Calculated properties

When Be(B)–V(N) in hexagonal BN (at the measured lattice, charge +1, spin 1/2, about Cs symmetry, nucleus: B with 3 N at 1.43 to 1.48 Å, 2.38 Å from the atom with the most spin, mean of 2 alike) is calculated with HSE06 (remark: this charge is never the stable one; in a test radical the isotropic part was over 25% off the all-electron value), the isotropic component of the boron-11 hyperfine interaction is 10.6 MHz and the dipolar hyperfine coupling T of ¹¹B (A∥ = a_iso + 2T) is 1.43 MHz.